DFT results

Compound; Symmetry; Method; Calculated bandgap energy [eV]
BaLa2TeO7; P21/c; HSE06 hybrid DFT; 4.98